DFT results

rhombohedral Sc4AuAg2Cd [R-3m, rhombohedral], +2% uniaxial deformation along [0001] by DFT (r2SCAN) -> density of states N(E) averaged over approximately EF ± 0.2 eV 0.728 states/eV per atom, E_strain 3.385 meV atom⁻¹, longitudinal stress in uniaxial tension (+) or compression (−) 2.553 GPa
FePd2Ni [P2/m], at 4 GPa by MN15-L -> density of states N(E) averaged over approximately EF ± 0.2 eV 0.763 states/eV per atom, mean Fermi speed 3.746 10⁵ m/s, spin polarisation of the electronic states near the Fermi level -67.97 %, largest local magnetic moment (spin contribution) 3.418 Bohr magnetons
Z-phase NbCrN by rMS-RPBEl -> density of states N(E) averaged over approximately EF ± 0.2 eV 0.366 states/eV per atom
2H-tantalum diselenide, +2.4% uniaxial deformation along [1-100] by HSE06+D3(BJ) -> density of states N(E) averaged over approximately EF ± 0.2 eV 0.637 states/eV per atom, E_strain 5.774 meV atom⁻¹, longitudinal stress in uniaxial tension (+) or compression (−) 3.844 GPa
cubic TaNi3 [Pm-3m, cubic], keeping the TaRh3 lattice by DFT (PBEsol) -> density of states N(E) averaged over approximately EF ± 0.2 eV 1.999 states/eV per atom, mean Fermi speed 1.123 10⁵ m/s, spin polarisation of the electronic states near the Fermi level 25.09 %, elastic stiffness c11 111.0 GPa, elastic stiffness c12 92.17 GPa, elastic stiffness c44 -9.29 GPa
tetragonal Mg3PtAg2 [P4/mmm, tetragonal] by DFT-LDA -> density of states N(E) averaged over approximately EF ± 0.2 eV 0.320 states/eV per atom
trigonal InAl2 [P-3m1, trigonal], -3% biaxial strain in (0001), no Poisson relaxation by DFT (r2SCAN) -> density of states N(E) averaged over approximately EF ± 0.2 eV 0.391 states/eV per atom, mean Fermi speed 13.33 10⁵ m/s, E_strain 19.99 meV atom⁻¹, average in-plane normal stress (+ tensile, − compressive) -5.899 GPa
tetragonal Mn3CoNi4 [P4/mmm, tetragonal] by DFT (PBEsol) -> density of states N(E) averaged over approximately EF ± 0.2 eV 1.364 states/eV per atom, spin polarisation of the electronic states near the Fermi level 10.79 %, largest local magnetic moment (spin contribution) 1.742 Bohr magnetons
tetragonal Au3AgIn3Sb2 [I-4m2, tetragonal], -1% isotropic strain within the (110) plane by hybrid DFT (HSE06) -> density of states N(E) averaged over approximately EF ± 0.2 eV 0.232 states/eV per atom, E_strain 0.850 meV atom⁻¹, average in-plane normal stress (+ tensile, − compressive) -0.664 GPa
rhombohedral Ir3Sn4 [R-3m, rhombohedral] by DFT-LDA -> density of states N(E) averaged over approximately EF ± 0.2 eV 0.426 states/eV per atom
VFe6Ir [P4/mmm] by WC (remark: doubtful) -> density of states N(E) averaged over approximately EF ± 0.2 eV 0.866 states/eV per atom, spin polarisation of the electronic states near the Fermi level -15.26 %, largest local magnetic moment (spin contribution) 2.502 Bohr magnetons, MCA energy (positive for easy-axis anisotropy) 0.086 meV atom⁻¹, K_MCA (> 0 for an easy axis) 1.179 MJ/m³, mL (most magnetic element) 0.075 Bohr magnetons
trigonal Ge2HgS2Te [P-3m1, trigonal], under an applied pressure of 4.5 GPa by DFT (r2SCAN) -> density of states N(E) averaged over approximately EF ± 0.2 eV 0.177 states/eV per atom
anti-ThCr2Si2-type Dy2BiO2, under an applied pressure of 10 GPa by EV93 -> density of states N(E) averaged over approximately EF ± 0.2 eV 1.865 states/eV per atom, spin polarisation of the electronic states near the Fermi level -93.61 %, largest local magnetic moment (spin contribution) 4.753 Bohr magnetons
tetragonal HfZr4Zn [P4/mmm, tetragonal], +1.5% isotropic strain within the (100) plane by LDA (VWN) -> density of states N(E) averaged over approximately EF ± 0.2 eV 1.344 states/eV per atom
tetragonal ZnNiPd6 [P4/mmm, tetragonal] by r²SCAN+SOC -> density of states N(E) averaged over approximately EF ± 0.2 eV 1.117 states/eV per atom, largest local magnetic moment (spin contribution) 1.002 Bohr magnetons, maximum absolute local orbital moment 0.081 Bohr magnetons
triclinic Mg2Ga2Sn3 [P-1, triclinic], keeping the In2Ga2Sn3 lattice by vdW-DF-C09 -> density of states N(E) averaged over approximately EF ± 0.2 eV 0.420 states/eV per atom